First-principles data

Compound	System	Method	Remark	a<sub>iso</sub>(⁷³Ge) [MHz]	⁷³Ge dipolar hyperfine constant T (A∥ = a<sub>iso</sub> + 2T) [MHz]
diamond-cubic Ge	Cd<sub>Ge</sub> center, at the measured lattice, charge 0, spin 1, about C3v symmetry, nucleus: Ge with 3 Ge at 2.43 Å and 1 Cd at 2.51 Å, 4.17 Å from the atom with the most spin	r2SCAN on HSE06 geometries	probably depends on the cell's size; sensitive to the k-mesh; rough, as it's sensitive to the k-mesh; the isotropic part lacks core polarization	2.53	0.19